Computed values

Nb48NiSi15 (P1) | DFT (r2SCAN) | magnetic moment per atom: 0.0 Bohr magnetons per atom
triclinic RuBe$_7$Ge$_8$As$_{16}$ (P1, no. 1) | DFT (r2SCAN) | magnetic moment per atom: 0.0 Bohr magnetons per atom
Sc2Rh5P2 (P4/mmm) | DFT (r2SCAN) | density: 8.27 g cm⁻³ | formation energy ΔE$_{cp}$ relative to the most competing phases: 17 meV/atom | cohesive energy (E$_{coh}$): 5.71 eV/atom | DOS at E$_F$: 0.39 per eV per atom
layered LiNbO$_2$, (11-20)-oriented surface, against: water | r²SCAN+rVV10 | ionization potential (semilocal DFT): 3.37 eV | E$_{vac}$ − E$_{CBM}$ (semilocal DFT): 1.52 eV